{"formula": "amorphous indium-zinc oxide (1:1 In:Zn)", "case": "In atom (neighbours O at 2.14, 2.17, 2.25, 2.32 and 2.41 Å; H at 1.81 Å; nearest metal Zn at 3.06 Å; 1.81 Å from the defect) at an O vacancy holding two H (charge 0; as two H on metals; the missing O was bonded to 4 In; nearest metals In at 2.1 Å, In at 2.2 Å, In at 2.2 Å, In at 2.3 Å and Zn at 3.5 Å)", "xc": "LAK ΔSCF on r2SCAN geometries", "remark": "not checked against measurements; a learned potential made the glass", "In 3d chemical shift in binding energy, referenced to the average of all In sites in the defect-free film [eV]": -0.05}